First-principles data

rev-vdW-DF2 predicts that Ru(10-11) with adsorbed CH3CHCHCH2 has a shortest bond from adsorbate C to surface Ru of 2.13 Å, a shortest bond from adsorbate H to surface Ru of 1.90 Å, a longest C-H bond length within the adsorbate of 1.17 Å and a longest C-C bond length within the adsorbate of 1.52 Å.
vdW-DF2 gives CF3 on an initially clean (110) surface of RuAl (undissociated, 1.00 molecules/nm²) (remark: at best metastable, as a reacted form is lower in r2SCAN+rVV10) a shortest bond from adsorbate C to surface Ru of 2.16 Å.
rev-vdW-DF2 predicts that SiH2OC(CH3)(CHC(CH3)(O)) adsorbed on Ru/Si-terminated CsCl-type RuSi(110) has a shortest bond from adsorbate C to surface Ru of 2.26 Å, a shortest bond from adsorbate C to surface Si of 2.42 Å, a shortest bond from adsorbate O to surface Si of 1.70 Å, a shortest bond from adsorbate Si to surface Ru of 2.35 Å, a shortest bond from adsorbate Si to surface Si of 2.81 Å and a shortest bond from adsorbate H to surface Ru of 1.72 Å.